Compound & Symmetry & Method & Remark & E$_f$ [eV atom⁻¹] & lab value \\
\hline
BaBiIrO$_6$Sr & P1 & r2SCAN & - & -1.9 & - \\
Nb4SeS11 & Pm & r2SCAN+rVV10 & doubtful: it includes the strain energy of another functional's geometry & -1.0 & - \\
Nb$_2$TaW$_6$ & C2/m & r2SCAN-L & doubtful: it includes the strain energy of another functional's geometry & -0.1 & - \\
MnP-type PdSi & - & AM05 & doubtful: it includes the strain energy of another functional's geometry & -0.6 & formation enthalpy -54 kJ/mol \\
Cd$_5$Hg$_2$S$_4$Se$_6$Zn$_3$ & Cm & r2SCAN & - & -0.7 & - \\
Ru4Rh3 & P63/m & HSE06 & doubtful: it includes the strain energy of another functional's geometry & 0.0 & - \\
Ba$_2$F$_5$ & Ibam & PET-MAD-S 1.6 (machine-learned potential) & - & -3.6 & - \\
AgAuS$_4$SnSr & C2 & PBEsol & - & -0.7 & - \\